- Mg3Pb3Zn2S8 (space group C2/m): DFT (PBEsol) (remark: doubtful: the cell isn't fully relaxed) energy of formation -0.84 eV/atom